monoclinic BiMgO₃ [No. 14], (001) slab | r2SCAN (remark: perhaps lowered by a distortion) | surface energy: 0.7 J/m²
rhombohedral CdMgSTe [No. 160] | r2SCAN+rVV10 | lattice thermal conductivity in its best direction at 300 K by the Boltzmann equation in r2SCAN: 7.83 W/(m K)
monoclinic Sr₃MgSi₂O₈ (tristrontium magnesium disilicate) [No. 15] | r2SCAN with the gap of HSE06, with independent particles | film's extinction coefficient k at 193 nm: 0.00 | film's refractive index n at 193 nm: 1.95
tetragonal Ga₄Te [No. 87], (211) slab | PBEsol | work function: 4.2 eV
monoclinic Cu₂Se₃Si [No. 9] | Boltzmann equation in r2SCAN | ratio of the best direction's lattice thermal conductivity to the worst's at 300 K by the Boltzmann equation in r2SCAN: 1.17 | lattice thermal conductivity in its worst direction at 300 K by the Boltzmann equation in r2SCAN: 3.32 W/(m K) | mean width of the phonons, as a share of their frequency, in r2SCAN at 300 K: 3.7 % | mean lattice thermal conductivity at 300 K by the Boltzmann equation in r2SCAN: 3.60 W/(m K)
orthorhombic Bi₃La₂Sn₃ [No. 47], (001) slab | r2SCAN+rVV10 | work function: 4.3 eV
Ca11(CN2)2N6 [P42/mnm] | r2SCAN | bulk modulus: 76 GPa
rhombohedral Ac₂Ge₂Te [No. 166], (01-12) slab | r2SCAN+D4 | surface energy: 0.7 J/m²